Simulation summary

When a Σ5(310) grain boundary in Cu with a vacancy at the loose site in a 2-fold supercell is calculated with LDA (SIESTA, on a learned potential's structure, basis: double-ζ polarised, mesh ang: 28, transmission mesh ang: 130), the area-specific resistance (ASR) is 0.253 fΩ m².

We ran LDA (CP2K, on a learned potential's structure, mesh ang: 28, transmission mesh ang: 130) on the Σ = 11 (332) boundary in molybdenum and found that its area-specific resistance (ASR) is 0.865 fΩ m².

We ran LDA (CP2K, unrelaxed, basis: double-ζ polarised, mesh ang: 28, transmission mesh ang: 130) on a (10-14) grain boundary in Ru and found that its area-specific resistance (ASR) is 0.596 fΩ m².

When a Σ5(210) CSL boundary in Cu decorated with O at interstice no. 1 is calculated with r²SCAN (our DFT code, on a learned potential's structure, mesh ang: 28, transmission mesh ang: 130), the area-specific resistance (ASR) is 1.263 fΩ m².

When a Σ5(310) Co grain boundary with Si at interstitial site 2 and C at the loose substitutional site is calculated with r²SCAN (our DFT code, mesh ang: 32, transmission mesh ang: 130), the area-specific resistance (ASR) is 1.426 fΩ m².

When a Σ5(310) CSL boundary in Cu decorated with S at interstice no. 1 is calculated with r²SCAN (our DFT code, on a learned potential's structure), the area-specific resistance (ASR) is 0.926 fΩ m².

We ran r²SCAN (CP2K, on a learned potential's structure, mesh ang: 28, transmission mesh ang: 130) on the Σ13(510) boundary of Mo with C occupying interstitial position 1 and found that its area-specific resistance (ASR) is 0.788 fΩ m².

We ran LDA (CP2K, on a learned potential's structure) on a Σ7(123) grain boundary in Mo with O at interstitial site 1 and C at interstitial site 3 and found that its area-specific resistance (ASR) is 1.586 fΩ m².

We ran r²SCAN (our DFT code, mesh ang: 32, transmission mesh ang: 130) on a Σ5(310) CSL boundary in Co decorated with P at interstice no. 1 and found that its area-specific resistance (ASR) is 1.011 fΩ m².

When a Σ5(210) CSL boundary in Cu decorated with C at interstice no. 2 is calculated with LDA (SIESTA, on a learned potential's structure, basis: double-ζ polarised, mesh ang: 28, transmission mesh ang: 130), the area-specific resistance (ASR) is 0.936 fΩ m².

We ran LDA (CP2K, on a learned potential's structure) on a Σ7(123) grain boundary in Ir, second form, with P in hole 3 and found that its area-specific resistance (ASR) is 0.731 fΩ m².

We ran r²SCAN (CP2K, on a learned potential's structure, mesh ang: 28, transmission mesh ang: 130) on the Mo Σ17(334) GB with S and C on the large- and small-volume substitutional sites, respectively and found that its area-specific resistance (ASR) is 1.089 fΩ m².

We ran LDA (CP2K, on a learned potential's structure, grid ry: 600, mesh ang: 28, transmission mesh ang: 130) on a Σ5(210) grain boundary in Ir with Si in hole 1 and found that its area-specific resistance (ASR) is 0.653 fΩ m².

When a Σ27(115) grain boundary in Rh with substitutional Si at the tight site is calculated with r²SCAN (CP2K, on a learned potential's structure, mesh ang: 28, transmission mesh ang: 130), the area-specific resistance (ASR) is 0.606 fΩ m².